DFT-HSE06 run on Ca2AgO3 [C2/m] finished: size of the largest magnetic moment inside any silver atomic sphere = 0.34 μB, size of the largest magnetic moment inside any oxygen atomic sphere = 0.12 μB
DFT-HSE06 run on Sr₂InZrS₅ [No. 36] finished: size of the largest magnetic moment inside any zirconium atomic sphere = 0.44 μB